DFT results

Mg2PdIn [F-43m, no. 216] by MACE-MPA-0 (machine-learned potential) (remark: without LO-TO splitting) => top optical phonon 266 cm-1
Ag2AuNbO4 [P-6m2] by DFT-PBEsol => volume 14.2 Å³/atom